the aqueous equilibrium [Cu(C2H3N3)(H2O)2]⁺ ⇌ [Cu(C2H3N3)(OH)] + H2O + H⁺, ligand, in any protonation state: 1,2,4-triazole by ωB97M-V/SMD//B3LYP-D4 with no outer waters and a literature proton hydration energy (remark: this method missed its lab check; the method's mean absolute error on like measurements is 4.1 log units) => pKa (25 °C) 5.7, ΔG° of reaction at 25 °C 32.6 kJ mol⁻¹
Cu (space group Fm-3m), (111) cleavage through a layer of interstitial H, 6.03 H per nm² or 1 per 3 primitive cells of the plane, neutral cell, cut between atomic planes 2.06 Å apart by RPBE on rescaled r2SCAN geometries (remark: not checked against measurements) => change in unrelaxed cleavage energy per H atom with respect to the pristine crystal -0.51 eV, maximum traction under rigid separation (estimated at the r2SCAN peak-traction opening) 15.5 GPa, relative change in peak traction compared with the pure crystal, estimated at the r2SCAN peak opening -10.1 %
low-density amorphous InGaZnO4 (5.24 g/cm³), O atom (bonded to 2 In and 2 Zn at 1.94 to 2.43 Å), defect-free, quenched sample 7 by r2SCAN with semicore states (remark: such values missed their lab check; a learned potential made the glass) => ¹⁷O quadrupole coupling C_Q (eQV_zz/h) 2.28 MHz
Cl substituting for Co at the coincidence interface of B20 CoSi(001) with Ta-terminated WC-type TaN(0001), one solute atom per 1.54 nm², matched at 8:21 surface cells, rotated by 0°, TaN strained by -0.5% and -1.5% by DFT-r2SCAN (remark: not checked against measurements; an idealized interface, with no sites tried inside the TaN; the host has moments that may be an artifact; the interface was relaxed in a higher electronic state; the conductor would break within itself first) => FS segregation energy on the TaN side of the fracture with respect to substitutional solute in bulk CoSi (negative favors segregation) -9.37 eV
monoclinic HfO2 (space group P2_1/c), C dopant on an O site (C(O)), on the O site with 3 Hf neighbours at a mean 2.08 Å, net spin 1 μB at charge +3 and 0 μB at charge +2 by DFT-r2SCAN (remark: it has rearranged away from the named sites; one charge is never the lowest (negative U); the spin is unsure; such values missed their lab check) => 0 K emission peak width (FWHM) for capture of a CBM electron by the +3 charge state 0.51 eV
N dangling bond (backed by three Si) near the interface of Si3N4 on Si(111), 5.2 Å into the amorphous Si3N4 from interface 1, total charge 0, reaction: N• + H2 → N-H + H by HISS (remark: one path at one site in one model; not checked against measurements) => energy of the transition state relative to the neutral passivated site alone and a free H atom 0.73 eV, energy of the final state relative to the neutral passivated site alone and a free H atom 0.22 eV
β-Si3N4, N antisite on the Si site (N(Si)), charge 0, C1 symmetry, local vibrational mode: the 3rd highest of 3 found about its light atoms, mainly a stretch of N-N, in a phonon gap by DFT-r2SCAN (remark: its lab check passed, but had no case like this; further local modes may be missing; may lie within the host's longitudinal optical band) => ω_harm 762 cm-1, harmonic vibrational frequency with the defect's ¹⁴N replaced by ¹⁵N 758 cm-1
O dangling bond (backed by one Ge) near the interface of GeO2 on Ge(001), 5.0 Å into the amorphous GeO2 from interface 2, total charge 0, reaction: O-H + H′2 → O-H′ + HH′ by RPBE (remark: one path at one site in one model; not checked against measurements) => energy of the initial state with respect to a lone neutral passivated site and a free H2 molecule 0.08 eV, transition-state energy relative to the isolated neutral passivated site and gas-phase H2 2.82 eV, final-state energy relative to the isolated neutral passivated site and gas-phase H2 0.08 eV
B-Ta2O5 (space group C2/c), interstitial P by r2SCAN with HSE06 band edges (remark: a lower state may be missing; a charge may not be stable; the host's gap is unsure) => trap level E_t − E_v (3+/-) 3.94 eV, trap depth E_c − E_t (3+/-) 0.80 eV, trap level E_t − E_v (-/3-) 4.54 eV, trap depth E_c − E_t (-/3-) 0.20 eV
second intermediate state on the reaction path for Ga–As bond rupture by H3PO4 in water-solvated Ga(OH)2(H2O)-AsH2 (cluster model for GaAs), 3 further explicit waters, etchant at 1 mol/L, a path on which the metal first binds the new group; at this point: with the bond whole and a new group other than water on the metal by B3LYP-D4/C-PCM => internuclear distance of the scissile Ga–As bond to the leaving group 2.450 Å
gaseous TiHCl, name: chlorohydridotitanium by PBE0-D3(BJ)//ωB97X-D3(BJ) (remark: not checked against measurements; a ground state's spin is unsure) => AEA 1.01 eV, anion vertical electron detachment energy (VEDE) 1.19 eV
pyridine adsorbed on Ge(100)-(2×1), with one Cl on each dimer atom, coverage 0.78 per nm², intact by r2SCAN+rVV10 (remark: a bond of the surface opens) => net QTAIM charge of the adsorbate 0.21 e, adsorption-induced change in vacuum level, ΔE_vac -1.34 eV
anatase TiO2 with 2 Te for Ti in 8 formula units, one quasi-random cell, stress-free, space group P-1, the ideal anatase cell's axes a ≤ b, single domain at 0 K and fixed strain by DFT-PBEsol (remark: the same calculation in r2SCAN+rVV10 missed its lab check) => lowest principal value of the static dielectric constant κ 24.6, principal static dielectric constant ε_2 (ε_1 ≤ ε_2 ≤ ε_3) 27.3, max. principal static k-value 72.6
amorphous InGaZnO_x (In/Ga/Zn molar ratio 2/1/1), H atom (neighbours Ga at 1.54 Å (which has 3 O), In at 2.32 Å (6 O); nearest O at 2.41 and 2.46 Å) at interstitial H (charge -1; as H on metal; nearest metals Ga at 1.5 Å, In at 2.3 Å, In at 2.9 Å, In at 3.1 Å and In at 3.3 Å) by DFT-r2SCAN (remark: such values missed their lab check, which had only other elements; a learned potential made the glass; usually not the lowest form at this charge; includes a lasting rearrangement of the glass) => NQCC C_Q for ²H 0.083 MHz, η (EFG) 0.17
amorphous Ga2O3, Ga atom (neighbours O at 1.85, 1.88, 1.89, 1.92 and 2.22 Å; nearest metal Ga at 2.80 Å; 4.99 Å from the defect) at an O vacancy (charge +1; the missing O was bonded to 3 Ga; nearest metals Ga at 1.6 Å, Ga at 2.8 Å, Ga at 2.9 Å, Ga at 3.2 Å and Ga at 3.3 Å) by DFT-r2SCAN (remark: a learned potential made the glass; this form is never the stable one in HSE06) => s-like net spin within the atom's PAW radius 0.004 electrons, p contribution to the atom's net spin in its projector augmented-wave (PAW) sphere 0.003 electrons, d spin density integrated over the atom's PAW sphere 0.001 electrons
the gas-phase dissociative ionization e⁻ + Hf(OMe)3(SMe) → Hf(OMe)3 + SMe⁺ + 2 e⁻ by PBE0-D3(BJ)//ωB97X-D3(BJ) (remark: not checked against measurements) => thermodynamic threshold (T = 0 K) 12.90 eV
the reaction Ir(acac)2* → Ir(acac)* + acac* on Ir(111), acac: acetylacetonate by harmonic transition-state theory on optB88-vdW//rev-vdW-DF2 (remark: the same calculation in rev-vdW-DF2 missed its lab check on barriers; the barrier may be too low, as DFT didn't follow the whole path; DFT didn't follow the whole path; the saddle is mainly another motion than the bond's breaking) => base-10 logarithm of the forward reaction rate constant in s⁻¹ at 200 °C 5.3, base-10 logarithm of the forward reaction rate constant in s⁻¹ at 300 °C 7.1, base-10 logarithm of the forward reaction rate constant in s⁻¹ at 400 °C 8.3, log10 of the reverse rate constant in s⁻¹ at 300 °C, per site at unit coverages 6.6
OH-terminated hexagonal La2O3(0001) at a coverage of 10.0 OH nm⁻², reaction HfCl4 → HfCl3* + Cl*, 1.20 nm² cell, gas at 10 Pa by transition-state theory on HSE06-D3(BJ)//r2SCAN+rVV10 (remark: r2SCAN+rVV10 missed its lab check on sticking probabilities; other bonds change too; the slab has a lower form; the surface has many forms, and lower ones may exist) => base-10 logarithm of the reverse rate coefficient in s⁻¹ at 250 °C 2.5
α-cristobalite SiO2(101) with 4.9 ≡Si-OH per nm² (one OH per surface Si bearing it), etch step (*O)2SiF2 + CF2(g) → (*O)SiF2-CF2-*O (CF2 inserting into the Si-O back bond; once the site has reacted with 1 HF), 1.63 nm² cell by ωB97M-V//r2SCAN+rVV10 with a CCSD(T) cluster correction (remark: not checked against measurements) => E_ads before reaction (negative = bound) -0.34 eV, reaction energy with the separated reactants as the zero of energy -0.70 eV
Ni-doped tetragonal (P42/nmc) HfO2 with Ni on 3.12% of cation sites and compensating vacancies on 1.56% of O sites, stress-free, one quasi-random Hf31NiO63 cell by r2SCAN+rVV10 (remark: not checked against measurements; the tetragonal cell is distorted, and is tetragonal only on average) => calculated band-gap energy (counting any defect levels) 3.1 eV
freestanding Hf0.5Zr0.5O2 membrane with (001) faces and 6 cation layers, derived from the tetragonal P42/nmc polymorph, indexed on a 3.6 × 3.6 × 5.2 Å cell, Hf and Zr in alternate planes, at +1.5% biaxial strain, bare, held to its symmetry by r2SCAN+rVV10 (remark: not checked against measurements; keeps its phase only while its symmetry is held) => mean bond length of surface oxygen with 2 cation neighbours 2.04 Å, mean QTAIM charge of surface O with 2 nearest-neighbour cations -1.27 e, mean bond length of surface oxygen with 4 cation neighbours 2.26 Å, mean QTAIM charge of surface O with 4 nearest-neighbour cations -1.34 e
W(110) at a terrace loading of 3.5 F/nm², etch step *WOF2 + *F → WOF3(g) (the W is an adatom, and takes F from the terrace), 1.13 nm² cell by r2SCAN+rVV10 (remark: not checked against measurements) => E_rxn to the adsorbed product state 0.02 eV, ΔE_r to the lowest-energy adsorbed product found -0.09 eV
gaseous InHF⁻, singlet, anion of: fluorohydridoindium by ωB97X-D3(BJ) => In–H distance 1.903 Å, In–F distance 2.091 Å, F–In–H angle 94 degrees
cleavage of the Si–O bond in the Al silicate model cluster Si(OH)3-OAl(OH)2(H2O) by aqueous OH⁻, 3 further explicit waters, etchant at 1 mol/L, an alternative to the lowest path found, associative path by LC-ωPBE-D3(BJ)/SMD//B3LYP-D4 (remark: this method missed its lab check; the metal has fewer neighbors than in many solids, so may react far more easily than its film; the metal may hold too few waters; forms with a further bridge, which can be much lower, were left out) => Δ‡G at 25 °C (greatest increase from the reactants or any preceding local minimum) 110.9 kJ mol⁻¹